Computed values

VMoPt4 (Pmmm) / GAM / calculated band-gap energy: 0.00 eV
Al4PAs3 (P-4m2) / PBEsol / C13: 57.23 GPa / C33: 111.9 GPa / C44: 53.18 GPa / Poisson's ratio (Hill): 0.271 / calculated Vickers hardness (empirical relation): 6.202 GPa / longitudinal sound velocity vl (polycrystalline): 6.199 km s⁻¹
SrCuGe3 (I4mm) / HSE12s / volume: 20.3 Å3/atom
Ta2O5 (C2/m), biaxially strained by +2% in the (100) plane / r2SCAN / ε(0): 15.6 [observed: unstrained Ta2O5 (amorphous): static permittivity 23]
Cu2CdSnTe4 (I-42m), uniaxially strained by +0.8% along [001] / r2SCAN / strain averaged over the two transverse directions: -0.296 %
cubic KZnF3 / TASK / calculated band-gap energy: 6.18 eV
CaMgPH (R-3m), -1% biaxial strain in the (11-20) plane / r2SCAN (remark: without LO-TO splitting) / highest-frequency Γ mode without LO–TO splitting: 1189 cm^-1
YInGa2N4 (I-4), -3.6% biaxial strain in the (001) plane, other dimensions held / PBEsol (remark: without LO-TO splitting) / highest-frequency Γ mode without LO–TO splitting: 697 cm^-1